Relaxed structures from a DFT study of interstitial H at the perfect screw dislocation in ZnTe (F-43m)

They can include metastable forms and reference structures, such as a clean host or a free molecule. Learned potentials proposed many of the starting structures, and made any amorphous part.

The defect in the dipole's cell (HTe288Zn288, charge -1), relaxed in r2SCAN:
577
Lattice="22.9788 -21.1906 2.1604 22.2197 21.1906 -2.162 0 0 17.2967" pbc="T T T"
Zn 32.451 11.055 -1.01
Te 14.897 10.084 -0.872
Zn 14.912 7.437 -0.758
Te 29.932 10.229 -0.786
Zn 17.4 10.959 -0.695
Te 17.399 13.601 -0.684
Zn 27.396 14.6 -0.659
Te 19.936 6.57 -0.569
Te 27.447 6.664 -0.598
Te 22.418 10.134 -0.601
Zn 24.91 11.044 -0.628
Te 24.905 13.694 -0.574
Zn 19.884 14.513 -0.565
Zn 22.424 7.486 -0.536
Zn 19.96 3.923 -0.385
Te 19.866 17.157 -0.413
Zn 22.339 18.079 -0.373
Te 22.253 20.722 -0.081
Zn 17.651 0.373 0.047
Zn 25.067 0.467 0.009
Te 15.207 -0.557 0.146
Zn 36.691 0.323 0.055
Zn 22.712 -3.111 0.325
Te 6.107 3.158 0.343
Te 27.774 -3.917 0.416
Zn 30.286 -3.011 0.49
Zn 38.782 3.889 0.541
Zn 15.233 -3.172 0.558
Zn 8.556 4.106 0.639
Te 32.833 -7.477 0.847
Te 36.314 2.964 0.771
Te 8.596 6.728 0.761
Zn 12.748 -6.666 0.972
Te 12.743 -4.034 0.973
Zn 33.722 7.531 1.043
Te 11.119 10.15 1.017
Zn 11.13 7.503 1.123
Te 33.714 10.176 1.124
Zn 35.36 -6.665 1.162
Te 35.362 -4.039 1.164
Te 10.226 -7.483 1.26
Zn 13.638 10.981 1.258
Te 13.685 2.946 1.406
Te 16.164 6.531 1.444
Te 31.191 6.749 1.37
Zn 28.669 11.096 1.399
Zn 31.168 4.119 1.487
Te 18.66 10.079 1.482
Te 26.177 10.183 1.524
Te 28.671 13.744 1.475
Zn 16.14 14.47 1.472
Zn 37.857 -3.18 1.582
Zn 7.664 -3.082 1.551
Zn 16.172 3.87 1.629
Te 23.691 6.626 1.637
Zn 18.661 7.431 1.567
Zn 26.181 7.533 1.564
Zn 21.15 10.993 1.556
Te 21.148 13.641 1.593
Zn 23.634 14.555 1.604
Te 5.154 -3.938 1.67
Te 28.719 3.164 1.743
Te 21.242 3.054 1.811
Zn 23.719 3.98 1.805
Te 23.611 17.204 1.762
Te 7.418 -0.412 1.973
Te 37.893 -0.586 2.144
Zn 40.311 0.371 2.116
Zn 2.481 0.473 2.082
Zn 28.823 0.537 2.095
Te 18.905 -0.514 2.233
Te 26.363 -0.417 2.184
Zn 13.813 0.315 2.202
Zn 21.36 0.419 2.167
Zn 9.678 0.698 2.447
Te 21.621 -18.133 2.473
Zn 24.088 -17.203 2.457
Te 23.995 -3.976 2.507
Zn 18.971 -3.154 2.529
Zn 26.484 -3.059 2.535
Zn 4.839 4.045 2.52
Te 24.067 -14.557 2.637
Te 40.097 3 2.624
Zn 19.045 -13.745 2.725
Zn 26.549 -13.638 2.695
Te 26.555 -10.993 2.748
Zn 21.53 -10.185 2.725
Te 21.528 -7.537 2.69
Zn 24.018 -6.624 2.669
Te 16.495 -4.065 2.711
Te 19.041 -11.093 2.807
Te 29.057 -7.438 2.794
Zn 16.509 -6.703 2.828
Te 31.582 -3.9 2.756
Te 9.865 3.258 2.831
Te 16.554 -14.64 2.862
Zn 29.049 -10.084 2.876
Zn 14.016 -10.202 3.043
Zn 31.571 -6.553 2.958
Zn 35.063 3.917 3.033
Te 14.009 -7.559 3.1
Te 34.295 -0.509 3.09
Te 34.996 6.58 3.131
Zn 11.501 -3.087 3.167
Zn 34.111 -3.096 3.3
Te 12.394 6.581 3.342
Zn 32.447 11.062 3.327
Te 36.614 -7.572 3.362
Te 11.64 -0.494 3.434
Zn 8.964 -6.576 3.469
Zn 12.44 3.93 3.457
Zn 29.92 7.595 3.549
Te 14.895 10.081 3.455
Te 29.928 10.233 3.543
Te 8.973 -3.916 3.641
Te 32.477 3.256 3.608
Zn 14.91 7.435 3.568
Zn 17.401 10.947 3.63
Te 17.403 13.585 3.639
Te 27.436 6.676 3.733
Te 22.416 10.135 3.723
Zn 24.908 11.044 3.694
Te 24.904 13.694 3.75
Zn 27.395 14.6 3.665
Te 39.112 -4.09 3.752
Te 19.932 6.572 3.754
Zn 22.421 7.487 3.786
Zn 19.885 14.505 3.76
Zn 41.58 -3.161 3.926
Zn 3.871 -3.072 3.874
Te 17.477 3 3.853
Zn 19.955 3.926 3.934
Zn 27.447 4.033 3.891
Te 19.87 17.148 3.91
Zn 32.285 0.694 3.953
Te 24.977 3.105 3.993
Zn 22.34 18.074 3.951
Te 3.734 -0.427 4.207
Zn 6.166 0.542 4.194
Te 22.626 -0.468 4.349
Te 41.547 -0.522 4.251
Zn 43.988 0.419 4.283
Zn 25.09 0.466 4.307
Te 22.253 20.716 4.252
Te 30.011 -0.415 4.366
Zn 36.411 0.315 4.371
Zn 17.643 0.374 4.365
Te 15.202 -0.558 4.467
Te 25.357 -18.083 4.595
Zn 22.719 -3.11 4.644
Zn 20.344 -17.26 4.679
Te 20.239 -4.029 4.701
Te 27.757 -3.933 4.748
Te 6.105 3.157 4.669
Zn 22.8 -13.695 4.814
Te 25.284 -7.487 4.848
Zn 20.26 -6.675 4.85
Zn 30.275 -3.073 4.849
Te 20.317 -14.611 4.861
Te 27.815 -14.508 4.859
Te 22.796 -11.048 4.883
Zn 25.286 -10.134 4.902
Zn 27.78 -6.582 4.928
Zn 15.231 -3.173 4.881
Zn 38.778 3.859 4.855
Zn 17.774 -10.226 4.987
Te 17.771 -7.58 4.978
Zn 8.554 4.105 4.964
Zn 15.288 -13.755 5.064
Zn 30.301 -13.6 5.058
Te 30.311 -10.964 5.064
Te 36.289 2.951 5.104
Te 8.595 6.726 5.085
Te 15.274 -11.103 5.171
Te 32.829 -7.483 5.173
Zn 32.831 -10.129 5.294
Zn 12.747 -6.666 5.298
Te 12.741 -4.034 5.298
Zn 33.732 7.484 5.348
Te 11.117 10.145 5.341
Zn 11.129 7.499 5.447
Te 33.715 10.141 5.438
Zn 35.355 -6.668 5.49
Te 35.351 -4.043 5.495
Te 10.223 -7.479 5.589
Zn 13.634 10.984 5.584
Te 13.687 2.945 5.732
Te 31.193 6.723 5.68
Zn 28.664 11.099 5.726
Zn 31.163 4.095 5.791
Te 16.165 6.529 5.769
Te 18.659 10.079 5.812
Te 26.171 10.19 5.85
Te 28.668 13.746 5.801
Zn 16.138 14.457 5.787
Zn 37.846 -3.184 5.902
Zn 7.664 -3.082 5.877
Zn 18.661 7.431 5.896
Zn 26.169 7.543 5.894
Zn 21.15 10.991 5.883
Te 21.148 13.638 5.92
Zn 23.634 14.552 5.929
Te 5.154 -3.938 5.995
Zn 16.174 3.868 5.955
Te 23.684 6.626 5.96
Te 21.23 3.052 6.131
Te 28.704 3.156 6.068
Zn 23.703 3.98 6.129
Te 23.61 17.2 6.087
Te 7.422 -0.412 6.298
Te 37.818 -0.583 6.38
Zn 40.252 0.36 6.427
Zn 2.48 0.47 6.411
Te 18.897 -0.518 6.548
Te 26.316 -0.429 6.515
Zn 13.815 0.314 6.528
Zn 21.35 0.416 6.471
Zn 28.758 0.533 6.475
Te 21.622 -18.137 6.806
Zn 24.088 -17.205 6.786
Te 23.982 -3.985 6.834
Zn 18.966 -3.159 6.849
Zn 9.682 0.698 6.771
Zn 4.835 4.041 6.847
Zn 26.47 -3.071 6.869
Te 24.066 -14.561 6.965
Zn 19.034 -13.757 7.048
Zn 26.548 -13.642 7.022
Zn 21.523 -10.194 7.05
Te 21.521 -7.545 7.015
Zn 24.011 -6.632 6.996
Te 16.492 -4.07 7.033
Te 40.07 2.988 6.957
Te 19.033 -11.104 7.131
Te 26.552 -10.997 7.074
Te 29.051 -7.447 7.122
Te 31.575 -3.916 7.097
Te 16.543 -14.663 7.185
Zn 29.047 -10.091 7.202
Zn 16.504 -6.709 7.151
Te 9.867 3.258 7.155
Zn 31.566 -6.569 7.287
Zn 14.01 -10.214 7.366
Te 14.004 -7.57 7.423
Zn 35.041 3.905 7.391
Zn 11.501 -3.088 7.493
Te 34.261 -0.504 7.461
Te 34.989 6.568 7.46
Zn 34.106 -3.099 7.631
Zn 32.45 11.042 7.643
Te 36.607 -7.57 7.691
Te 12.395 6.582 7.667
Zn 8.962 -6.575 7.798
Te 11.642 -0.495 7.761
Zn 12.442 3.931 7.782
Te 14.896 10.081 7.777
Te 32.451 3.257 7.931
Zn 14.912 7.435 7.892
Zn 29.92 7.581 7.865
Te 29.928 10.222 7.86
Te 39.118 -4.109 8.049
Te 8.972 -3.916 7.967
Te 22.415 10.132 8.05
Zn 17.399 10.958 7.957
Zn 24.906 11.044 8.024
Te 17.397 13.598 7.969
Zn 27.392 14.601 7.99
Te 19.933 6.568 8.082
Te 27.43 6.677 8.052
Zn 22.421 7.484 8.116
Te 24.902 13.694 8.077
Zn 19.882 14.511 8.084
Zn 41.575 -3.162 8.242
Zn 3.87 -3.074 8.199
Te 17.48 2.997 8.18
Zn 27.428 4.037 8.216
Te 19.863 17.153 8.233
Zn 32.255 0.703 8.332
Te 24.959 3.103 8.311
Zn 19.959 3.921 8.265
Zn 22.334 18.074 8.274
Te 3.738 -0.428 8.531
Zn 6.17 0.542 8.518
Te 41.506 -0.53 8.559
Zn 43.949 0.41 8.6
Zn 25.025 0.465 8.621
Te 22.249 20.716 8.561
Te 22.58 -0.479 8.665
Te 29.984 -0.427 8.688
Zn 36.453 0.252 8.699
Zn 17.65 0.37 8.69
Te 15.206 -0.56 8.792
Te 25.352 -18.086 8.925
Zn 20.321 -17.274 9.007
Te 20.224 -4.039 9.024
Zn 22.701 -3.119 8.967
Te 6.108 3.157 8.993
Zn 22.788 -13.705 9.139
Te 27.744 -3.941 9.077
Te 20.305 -14.623 9.186
Te 27.813 -14.512 9.185
Te 22.789 -11.056 9.208
Zn 25.279 -10.143 9.227
Te 25.277 -7.495 9.174
Zn 20.25 -6.684 9.174
Zn 15.231 -3.176 9.205
Zn 30.261 -3.087 9.187
Zn 38.734 3.846 9.196
Zn 17.766 -10.236 9.311
Te 17.763 -7.589 9.302
Zn 27.774 -6.59 9.257
Zn 8.557 4.106 9.289
Zn 15.281 -13.77 9.39
Zn 30.298 -13.605 9.383
Te 30.31 -10.97 9.389
Te 8.597 6.727 9.41
Te 15.267 -11.115 9.495
Te 32.826 -7.494 9.498
Te 36.261 2.913 9.45
Zn 32.83 -10.137 9.619
Zn 12.745 -6.673 9.621
Te 12.741 -4.04 9.621
Zn 33.725 7.473 9.683
Te 11.12 10.149 9.667
Zn 35.342 -6.649 9.816
Te 35.348 -4.027 9.823
Zn 11.13 7.502 9.773
Te 33.713 10.132 9.763
Te 10.224 -7.494 9.91
Zn 13.639 10.986 9.905
Te 31.182 6.722 10.001
Zn 28.665 11.097 10.044
Te 13.688 2.945 10.056
Zn 31.14 4.095 10.128
Te 16.166 6.529 10.093
Te 18.659 10.081 10.136
Te 28.669 13.744 10.121
Zn 16.14 14.491 10.122
Zn 37.87 -3.157 10.17
Zn 7.663 -3.081 10.202
Zn 18.662 7.432 10.22
Zn 26.176 7.534 10.226
Te 26.174 10.184 10.176
Zn 21.15 10.994 10.209
Te 21.146 13.642 10.244
Te 5.153 -3.937 10.32
Zn 16.175 3.867 10.28
Te 23.688 6.621 10.288
Zn 23.632 14.555 10.254
Te 28.676 3.154 10.38
Te 23.608 17.203 10.411
Te 21.238 3.05 10.463
Zn 23.716 3.975 10.468
Te 7.423 -0.411 10.624
Te 37.738 -0.648 10.747
Zn 40.14 0.297 10.726
Zn 2.477 0.469 10.729
Zn 28.664 0.528 10.741
Te 26.239 -0.443 10.814
Zn 21.352 0.414 10.811
Te 18.898 -0.52 10.879
Zn 13.818 0.314 10.852
Te 21.6 -18.145 11.135
Zn 24.069 -17.214 11.111
Zn 9.684 0.698 11.097
Te 23.962 -3.997 11.156
Zn 18.964 -3.161 11.176
Zn 26.446 -3.08 11.191
Zn 4.837 4.043 11.168
Te 24.057 -14.568 11.29
Zn 26.541 -13.648 11.346
Te 21.51 -7.555 11.339
Zn 23.998 -6.643 11.319
Te 40.032 2.951 11.286
Zn 19.02 -13.769 11.374
Te 26.548 -11.003 11.398
Zn 21.514 -10.203 11.374
Te 29.051 -7.452 11.447
Te 16.49 -4.074 11.359
Te 31.586 -3.919 11.414
Te 16.53 -14.675 11.514
Te 19.024 -11.115 11.456
Zn 29.044 -10.094 11.525
Zn 16.501 -6.713 11.477
Te 9.868 3.258 11.48
Zn 31.568 -6.566 11.607
Zn 14.007 -10.222 11.691
Te 14.003 -7.576 11.748
Zn 34.945 3.851 11.729
Zn 11.502 -3.089 11.815
Te 34.976 6.537 11.789
Zn 34.111 -3.009 11.94
Te 34.199 -0.414 11.894
Te 36.617 -7.568 12.004
Te 12.396 6.583 11.992
Zn 32.45 11.052 11.962
Zn 8.963 -6.578 12.116
Te 11.645 -0.496 12.083
Zn 12.443 3.931 12.106
Te 14.897 10.083 12.1
Te 32.393 3.185 12.225
Zn 14.912 7.436 12.215
Zn 29.919 7.593 12.183
Te 29.928 10.232 12.18
Te 8.973 -3.918 12.289
Zn 17.4 10.96 12.281
Zn 24.908 11.045 12.347
Te 17.399 13.601 12.292
Zn 27.395 14.599 12.314
Te 39.108 -4.074 12.385
Te 19.935 6.569 12.406
Te 27.44 6.664 12.382
Zn 22.424 7.485 12.441
Te 22.418 10.133 12.373
Te 24.903 13.694 12.4
Zn 19.883 14.513 12.41
Zn 3.868 -3.073 12.523
Te 17.481 2.998 12.505
Zn 41.571 -3.16 12.573
Te 24.983 3.1 12.65
Zn 19.96 3.922 12.59
Zn 27.467 4.014 12.573
Te 19.866 17.156 12.559
Zn 22.337 18.078 12.599
Te 41.515 -0.517 12.849
Zn 6.166 0.543 12.842
Te 29.816 -0.5 12.902
Te 3.734 -0.427 12.853
Zn 43.96 0.413 12.911
Te 22.245 20.721 12.884
Te 22.595 -0.477 13.003
Zn 17.651 0.372 13.019
Zn 25.051 0.461 12.973
Zn 32.151 0.621 13.019
Te 15.207 -0.558 13.118
Te 25.354 -18.086 13.243
Zn 20.281 -17.293 13.336
Zn 22.703 -3.118 13.297
Te 6.108 3.158 13.316
Te 20.225 -4.039 13.351
Te 27.71 -3.976 13.397
Te 20.291 -14.637 13.51
Te 27.815 -14.509 13.508
Zn 22.776 -13.716 13.463
Te 22.78 -11.067 13.531
Te 25.263 -7.511 13.497
Zn 20.249 -6.685 13.5
Zn 15.232 -3.174 13.53
Zn 30.21 -3.092 13.459
Zn 38.708 3.807 13.52
Zn 17.76 -10.241 13.636
Zn 25.27 -10.155 13.551
Te 17.761 -7.592 13.627
Zn 27.757 -6.614 13.579
Zn 8.557 4.107 13.612
Zn 15.26 -13.783 13.716
Zn 30.301 -13.6 13.707
Te 30.314 -10.963 13.713
Te 8.597 6.728 13.733
Te 15.263 -11.124 13.82
Te 32.837 -7.479 13.822
Zn 32.834 -10.126 13.943
Zn 12.747 -6.669 13.943
Te 12.742 -4.037 13.945
Te 36.168 2.977 13.866
Zn 35.568 0.296 13.981
Zn 33.728 7.5 13.988
Te 11.121 10.151 13.99
Zn 35.363 -6.659 14.129
Te 35.387 -4.029 14.106
Zn 11.131 7.504 14.096
Te 33.717 10.156 14.082
Te 10.225 -7.486 14.231
Zn 13.64 10.986 14.229
Te 31.19 6.755 14.318
Te 13.688 2.946 14.38
Zn 31.221 4.131 14.427
Te 16.166 6.53 14.417
Zn 28.67 11.095 14.371
Te 28.671 13.744 14.447
Zn 16.14 14.487 14.441
Zn 7.664 -3.082 14.524
Zn 37.869 -3.14 14.546
Zn 18.662 7.432 14.543
Zn 26.182 7.536 14.544
Te 18.66 10.081 14.458
Te 26.177 10.185 14.498
Zn 21.151 10.995 14.531
Te 5.153 -3.938 14.643
H 32.032 0.871 14.641
Zn 16.175 3.869 14.603
Te 23.693 6.622 14.612
Te 21.148 13.643 14.568
Zn 23.634 14.556 14.578
Te 28.759 3.118 14.713
Te 23.609 17.205 14.735
Te 21.241 3.051 14.787
Zn 23.718 3.975 14.789
Te 7.421 -0.412 14.946
Te 37.882 -0.535 15.02
Zn 40.309 0.401 15.046
Zn 21.36 0.416 15.142
Zn 2.475 0.472 15.053
Zn 28.746 0.458 15.087
Te 18.904 -0.516 15.207
Te 26.282 -0.437 15.172
Zn 13.818 0.315 15.176
Te 21.612 -18.14 15.445
Zn 24.079 -17.207 15.428
Zn 9.682 0.698 15.42
Te 23.97 -3.994 15.484
Zn 18.968 -3.157 15.502
Zn 26.455 -3.07 15.518
Zn 4.838 4.044 15.492
Te 24.063 -14.562 15.61
Zn 24.002 -6.639 15.645
Te 40.085 3.011 15.6
Zn 19.007 -13.778 15.694
Zn 26.546 -13.641 15.668
Te 26.554 -10.995 15.721
Zn 21.512 -10.204 15.697
Te 21.513 -7.554 15.664
Te 16.493 -4.067 15.683
Te 31.596 -3.887 15.714
Te 16.515 -14.695 15.837
Te 19.023 -11.119 15.779
Te 29.061 -7.439 15.768
Zn 16.506 -6.706 15.8
Te 9.867 3.258 15.803
Zn 29.051 -10.084 15.85
Zn 31.577 -6.542 15.928
Zn 14.012 -10.208 16.011
Te 14.007 -7.564 16.07
Zn 11.502 -3.088 16.139
Zn 35.043 4.034 16.057
Te 34.996 6.668 16.132
Zn 34.153 -3.119 16.221
Te 36.617 -7.566 16.33
Te 34.423 -0.5 16.323
Zn 32.228 0.827 16.278
Te 12.395 6.583 16.315
Zn 8.964 -6.575 16.44
Te 11.643 -0.495 16.406
Zn 12.441 3.932 16.429
Zn 29.93 7.587 16.512
Te 8.974 -3.916 16.612
Te 32.491 3.383 16.603
Te 39.114 -4.07 16.72
Zn 3.87 -3.072 16.847
Te 17.48 2.999 16.829
Zn 27.477 4.013 16.837
Zn 41.582 -3.152 16.895
Te 24.992 3.104 16.968
Te 41.53 -0.511 17.199
Te 3.733 -0.426 17.176
Zn 43.977 0.421 17.245
Zn 6.166 0.543 17.164
Te 22.61 -0.47 17.335
Te 30.102 -0.367 17.279
Te 25.355 -18.084 17.565
Zn 20.336 -17.255 17.645
Te 20.234 -4.03 17.676
Te 20.311 -14.608 17.829
Te 27.816 -14.508 17.832
Zn 22.795 -13.694 17.784
Te 25.29 -7.482 17.819
Zn 20.259 -6.674 17.823
Te 22.796 -11.046 17.854
Zn 25.286 -10.13 17.873
Zn 27.787 -6.568 17.897
Zn 15.297 -13.735 18.035
Zn 30.301 -13.599 18.031
Te 30.314 -10.963 18.037
Zn 17.779 -10.219 17.958
Te 17.772 -7.575 17.95
Te 15.281 -11.086 18.142
Zn 32.833 -10.125 18.265
